Simulation summary

formula, symmetry, functional, result, measured
cubic Ir₂BeAl, Fm3̄m, r2SCAN, inverse absorption coefficient α⁻¹ at 30.4 nm from time-dependent density functional theory 13.7 nm; inverse absorption coefficient α⁻¹ at 58.4 nm from time-dependent density functional theory 7.2 nm; 30.4 nm reflectivity calculated with time-dependent DFT 1.68 %; 58.4 nm reflectivity calculated with time-dependent DFT 24.4 %, -
anatase titanium dioxide, -, "PET-OMAD, Reuss's bound at 300 K (on a structure that the potential relaxed and DFT didn't)", "KR (300 K, MLIP) 163 GPa", "bulk modulus 179 GPa (anatase, K' refined as 4.5, high-pressure X-ray diffraction)"
monoclinic LiAg(SO₄)₂, P2₁/c, r2SCAN, computed Eg 0.99 eV, -
Zr₂CSe MAX phase, -, PBEsol, heat of formation -1.32 eV per atom, -
tetragonal LaAcAl₂O₆, P4/mmm, HSE06, computed Eg 5.21 eV, -
tetragonal Li₄PdPt₃H₄, P4/mmm, vdW-DF-cx, heat of formation -0.41 eV per atom, -
orthorhombic Ir₄ZnB₃, Pmmm, r2SCAN, heat of formation -0.30 eV per atom, -
hexagonal Lu₅Pt₃, P6₃/mcm, r2SCAN, spin polarization of the current (negative for minority spin) 0.0 %; smallest principal value of the plasma frequency tensor 2.48 eV; largest plasma energy ħω_p along any direction 3.45 eV; resistivity–MFP product 18.9 10⁻¹⁶ Ω m²; best-axis ρλ product 13.1 10⁻¹⁶ Ω m²; highest ρλ among the transport axes 24.3 10⁻¹⁶ Ω m², -
rhombohedral PZT 50/50, R3, "r2SCAN, static, by perturbation theory", static Kurtz–Perry effective NLO coefficient dKP 7.89 pm/V; static SHG d_max (parallel polarizations) 14.01 pm/V, -
triclinic BaBe₂Cl₆, P1̄, LDA, inverse absorption coefficient α⁻¹ at 30.4 nm from time-dependent density functional theory 163.9 nm; inverse absorption coefficient α⁻¹ at 58.4 nm from time-dependent density functional theory 8.1 nm; 30.4 nm reflectivity calculated with time-dependent DFT 0.45 %; 58.4 nm reflectivity calculated with time-dependent DFT 15.3 %; attenuation length at λ = 30.4 nm normalized to its value at λ = 58.4 nm 20.3, -
cubic Cs₂NaGaI₆, Fm3̄m, a fit to the RPA's screening (on r2SCAN's bands), inverse range of the dielectric screening 1.13 Å⁻¹, -
orthorhombic ScGaSeS₂, Pmn2₁, HSE06, "computed smallest direct band-gap energy Eg,dir 2.75 eV", -
rhombohedral rubidium chlorate, R3m, HSE06, "computed smallest direct band-gap energy Eg,dir 6.88 eV", -
monoclinic Bi₂BrCl, C2/m, optB86b-vdW, atomic volume 32.3 Å³/atom, -
TaO2F, P4/mmm, r2SCAN+rVV10, heat of formation -3.13 eV per atom, -
PtBe, Pm-3m, r2SCAN+rVV10, atomic volume 11.2 Å³/atom, -